Computed values

With rev-vdW-DF2, we obtain for AlHI2(ads) → AlI2(ads) + H(ads) on Al-terminated NiAl(100) (remark: this method missed its lab check) a transition-state energy relative to the adsorbed reactant of 0.34 eV and a transition-state energy relative to the gas-phase reactant of -2.59 eV.

With rev-vdW-DF2, we obtain for the reaction Ru(chd)(CO)3* → Ru(cyclo[CH2CHCHCHCHCH])(CO)3* + H* on Al-terminated RuAl(100) precovered with 22.3 Ru per nm² (1.61 nm² cell, chd: 1,3-cyclohexadiene) (remark: this method missed its lab check on clean surfaces' barriers; the surface itself rearranges; the layer rearranges into a higher form than its reference, and a lower one may exist; an adsorbate's ring lies on the surface, and has nearly left its metal; it may split as it lands; the program warned about an electronic state; the search may have missed a lower arrangement of the layer; further bonds break past the saddle) a transition-state energy relative to the adsorbed reactant of 0.19 eV.

With rev-vdW-DF2, we obtain for the step Rh(acac)(CO)2* → Rh(CO)2* + acac* on an Rh(111) slab carrying 6.4 preadsorbed CH3 per nm² (1.57 nm² cell, acac: acetylacetonate) (remark: this method missed its lab check on clean surfaces' barriers; DFT didn't follow the whole path) a transition-state energy relative to the adsorbed reactant of 2.80 eV and a transition-state energy relative to that on the clean surface, both referenced to the gas phase of 2.60 eV.

Calculations on the bond scission of adsorbed NH2NH that gives NHNH* and H* on platinum (111) with rev-vdW-DF2 (remark: this method missed its lab check) yield a transition-state energy relative to the adsorbed reactant of 0.96 eV.